compound & symmetry & system & method & binding energy from the valence band top [eV] & binding energy shift [eV] & initial state part of the shift [eV] & screening part of the shift [eV] \\
\hline
Sr$_3$ScRhO$_6$ & R-3c, No. 167 & Sr 3d level, reference: strontium, in space group 225 & DFT (r2SCAN) & 132.23 & -1.97 & -3.48 & 1.51 \\